Computed values

InGaZnO4 (amorphous, low density, 5.24 g/cm³), O atom (bonded to 2 In and 1 Zn; 3.49 Å from the defect) at interstitial H (charge -1; as a hydroxyl; nearest metals Zn at 2.5 Å, In at 2.7 Å, In at 2.7 Å, Zn at 3.1 Å and In at 3.3 Å) / HSE06 on r²SCAN geometries (remark: such values missed their lab check; a learned potential made the glass; it may ionize in a larger cell; metals trap two of the electrons, and in HSE06 such forms are almost never as stable as charge +1; includes a lasting rearrangement of the glass) / ¹⁷O quadrupole coupling C_Q (eQV_zz/h) 6.09 MHz